{"compound": "hexagonal NaPd3Hg4Tl", "space_group": "P6/mmm, No. 191", "method": "r²SCAN", "heat of formation [eV/atom]": -0.24}
{"compound": "tetragonal Cd2AuAlS4", "space_group": "I-42m, No. 121", "method": "HSE", "calculated energy gap [eV]": 1.83}
{"compound": "cubic Y4PtAu3Sn4", "space_group": "P-43m, No. 215", "method": "r²SCAN", "electrical resistivity at 300 K [μΩ·cm]": 26.9}
{"compound": "trigonal LiBa6ScTe4S6", "space_group": "P-3, No. 147", "system": "temperature: 600, bands: hse06, carriers: electrons, doping: 19", "method": "strained cells' stresses (r2SCAN+rVV10)", "longitudinal elastic constant supplied to AMSET [GPa]": 52}